Calculated properties

compound, system, functional, remark, result
amorphous SiO2 surface model (OH coverage = 4.1 nm⁻²), "band of the Mo-Cl stretch of Cl bonded to Mo (mixed with the Mo-O stretch of OH bonded to Mo and Si; 2 modes per cell) at the reacting site before the step O-H* + O-MoCl4* → (O)2MoCl3* + HCl (earlier: MoCl5 binds at O-H and loses Cl as HCl), 1.5 nm² surface cell", GGA-PBEsol, "not checked against measurements; one small patch, and a learned potential made the glass; less sure, as it couples to atoms that were held", IR band intensity per simulation cell (electric field along the surface normal) 50 km/mol
clean Ir(111), "band of the C-C stretch of CH3 bonded to C (mixed with the antisymmetric deformation of CH3 bonded to C; one mode per cell) at the reacting site after the step Pt(MeCp)Me3 → Pt(MeCp)Me2* + Me*, 1.0 nm² surface cell", rev-vdW-DF2, "not checked against measurements; other bonds also changed, which the equation doesn't show; the product may have lower forms", IR band intensity per simulation cell (electric field along the surface normal) 6.0 km/mol
clean Mo(110), "band of the skeletal bend at C bonded to three C and Ru (the 3rd highest in wavenumber of 3 such; 2 modes per cell) at the reacting site after the step Ru(dmbd)(CO)3 → Ru(dmbd)(CO)2* + CO* (dmbd = 2,3-dimethylbutadiene), 1.1 nm² surface cell", GGA-PBEsol, not checked against measurements; the product may have lower forms, IR band intensity per simulation cell (electric field along the surface normal) 1.7 km/mol
amorphous InGaZnO4 with 6.9 OH per nm², "band of the antisymmetric deformation of CH3 bonded to C (mixed with the scissor of CH2 bonded to C and N; 4 modes per cell) at the reacting site before the step O-SiH2(NEt2)* + H2O → O-SiH2(OH)* + HNEt2 (earlier: SiH2(NEt2)2 binds at O-H and loses NEt2 as HNEt2), 1.2 nm² cell", GGA-PBEsol, "not checked against measurements; one small patch, and a learned potential made the glass", IR band intensity per simulation cell (electric field along the surface normal) 5.3 km/mol
β-Si3N4(0001) with 6.0 NH2 and 6.0 NH per nm², "band of the rock of NH2 bonded to Si (the lower in wavenumber of 2 such; 2 modes per cell) at the reacting site after the step N-H* + MoF6 → N-MoF5* + HF, 1.5 nm² cell", r²SCAN+rVV10, "not checked against measurements; other bonds also changed, which the equation doesn't show; the product may have lower forms", IR band intensity per simulation cell (electric field along the surface normal) 1.3 km/mol
bare Si(001)-2×1, "band of the symmetric Sn-H stretch of SnH2 bonded to Ge (one mode per cell) at the reacting site after the step SnH4(g) → SnH3* + H* (at neighbouring atoms of two dimers in one row (bare Si and bare Ge)), 2.4 nm² surface cell", GGA-PBEsol, not checked against measurements; the product may have lower forms, IR band intensity per simulation cell (electric field along the surface normal) 62 km/mol
"Si0.5Ge0.5(100) dimer row with OH on Si and H on Ge in every dimer, alternating side to side", "band of the rock of CH3 bonded to Si (the highest in wavenumber of 3 such; 3 modes per cell) at the reacting site after the step O-H* + SiMe3(NMe2) → O-SiMe3* + HNMe2, 1.2 nm² surface cell", rev-vdW-DF2, not checked against measurements; one random arrangement of the alloy; the product may have lower forms, IR band intensity per simulation cell (electric field along the surface normal) 54 km/mol
2×1-reconstructed (001) face of Si0.25Ge0.75 otherwise covered with hydrogen, "band of the scissor of BH2 bonded to two Si (one mode per cell) at the reacting site after the step B2H6(g) → BH3* + BH3(g) (at the two atoms of one dimer (bare Si and bare Si)), 2.5 nm² surface cell", GGA-PBEsol, not checked against measurements; the product may have lower forms, IR band intensity per simulation cell (electric field along the surface normal) 7.3 km/mol
clean Rh(111), "band of the antisymmetric Rh-N stretch of NH2 bonded to two Rh (2 modes per cell) at the reacting site after the step N2H4 → NH2* + NH2* (N2H4 dissociates at its N-N bond), 1.0 nm² surface cell", rev-vdW-DF2, not checked against measurements; the product may have lower forms, IR band intensity per simulation cell (electric field along the surface normal) 0.0 km/mol
"hydroxylated α-Al2O3(0001), with 15.3 bridging OH per nm²", "band of the bend of OH bonded to two Al (the highest in wavenumber of 3 such; one mode per cell) at the reacting site after the step O-SiMe3* + Al2Me6 → O-Al2Me5* + SiMe4 (earlier: SiMe3(NMe2) binds at O-H and loses NMe2 as HNMe2), 1.4 nm² cell", GGA-PBEsol, not checked against measurements; the product may have lower forms, IR band intensity per simulation cell (electric field along the surface normal) 1.8 km/mol
W(110)-(2×1)-O with O in threefold hollows at half-monolayer coverage, "band of the symmetric C-H stretch of CH3 bonded to Si (3 modes per cell) at the reacting site after the step SiMe3(NMe2) → SiMe3* + NMe2*, 1.1 nm² surface cell", r²SCAN+rVV10, not checked against measurements; the product may have lower forms, IR band intensity per simulation cell (electric field along the surface normal) 9.7 km/mol
clean Ru(0001), "band of the rock of CH3 bonded to C (mixed with the twist of CH2 bonded to C and Zn; wag of CH2 bonded to C and Zn; the 4th highest in wavenumber of 4 such; 2 modes per cell) at the reacting site after the step ZnEt2 → ZnEt* + Et*, 1.0 nm² surface cell", GGA-PBEsol, not checked against measurements; the product may have lower forms, IR band intensity per simulation cell (electric field along the surface normal) 1.4 km/mol
bare hexagonal La2O3(0001), "band of the C-H stretch of CH3 bonded to N (the highest in wavenumber of 3 such; one mode per cell) at the reacting site after the step SiMe3(NMe2) → SiMe3* + NMe2*, 1.2 nm² surface cell", rev-vdW-DF2, not checked against measurements; the product may have lower forms, IR band intensity per simulation cell (electric field along the surface normal) 25 km/mol
hydroxylated m-HfO2(-111) with 2.3 terminal and 2.3 bridging OH groups per nm², "band of the torsion of OH bonded to Hf (mixed with the Hf-O stretch of OH bonded to Hf; one mode per cell) at the reacting site before the step O-H* + GaEt3 → O-GaEt2* + C2H6, 1.3 nm² surface cell", r²SCAN+rVV10, not checked against measurements, IR band intensity per simulation cell (electric field along the surface normal) 61 km/mol
bare GaAs(110), "band of the rock of CH3 bonded to Si (mixed with the antisymmetric Si-C stretch of CH3 bonded to Si; the 2nd highest in wavenumber of 3 such; 2 modes per cell) at the reacting site after the step SiMe3(NMe2) → SiMe3* + NMe2*, 1.4 nm² cell", GGA-PBEsol, "not checked against measurements; the product may have lower forms; rough, from few k-points", "infrared band strength per cell, summed over the two in-plane axes 24 km/mol"
"zinc-blende ZnS(110) with 1 ML of H2S (one per surface Zn), one-third dissociated into SH and H", "band of the S-H stretch of weakly hydrogen-bonded SH2 bonded to Zn (the highest in wavenumber of 4 such; one mode per cell), 1.2 nm² surface cell", GGA-PBEsol, not checked against measurements, IR band intensity per simulation cell (electric field along the surface normal) 20 km/mol